Simulation summary

According to DFT (PBEsol), KH2PO3S in Cm has an E_form of -1.60 eV atom⁻¹.